First-principles data

Task: estimate the r2SCAN-D4//PBE0-D3(BJ) result for the gas-phase reaction ZrI(OMe)3 → ZrI(OMe)2 + OMe (remark: not checked against measurements).
Answer: BDE at 298 K 451.9 kJ mol⁻¹